Simulation summary

gaseous SiEt2, name: diethylsilicon / ωB97X-D3(BJ) / Si-C distance (center to ligand) 1.896 Å / C-Si-C angle 98 degrees
the second transition state in the aqueous cleavage of the Si-C bond of Si(OH)F2-CH2SiH3 (a cluster model of SiC or SiCO) by F⁻, 3 further explicit waters, etchant at 1 mol/L, associative path; at this point: Si-O forms, Si-C breaks and H transfer / B3LYP-D4/C-PCM / Si-C distance (bond to the leaving group) 2.261 Å / magnitude of the imaginary frequency 1415 cm-1 / Si-O distance (forming bond) 1.863 Å / angle between the forming bond and the bond to the leaving group 77 degrees
reactant complex of the gas-phase reaction RuCp2 + SiH(OSiH3)3 → RuHCp + Si(OSiH3)3(cyclo[CHCHCHCHCH]), singlet; second reactant: a molecular model of a hydride; surface modeled: silica / ωB97X-D3(BJ) / Si-C distance (bond that the reaction forms) 2.91 Å / Si-C Mayer bond order (bond that the reaction forms) 0.16
gaseous Si(iBu)Cl3⁺, doublet, cation of: trichloro(isobutyl)silane / ωB97X-D3(BJ) / Si-C distance (center to ligand) 2.063 Å / Si-Cl distance (center to ligand) 1.989 Å / smallest C-Si-Cl angle 101 degrees / largest C-Si-Cl angle 106 degrees / Cl-Si-Cl angle 114 degrees